Simulation summary

barium fluoride (BaF2) (Fm-3m), cubic fluorite, shear plane (001), shear direction [110], all other σij = 0
functional: r²SCAN
remark: past the first instability in r2SCAN
minimum F–F distance at maximum stress among atoms that are neighbors in the unstrained crystal: 2.89 angstrom
max. F-F interatomic distance at max. stress (zero-strain neighbor list): 3.61 angstrom
smallest barium–fluorine separation at maximum stress between atoms that were neighbours at zero strain: 2.55 angstrom
largest separation of initially neighbouring barium and fluorine atoms at the highest stress reached: 2.98 angstrom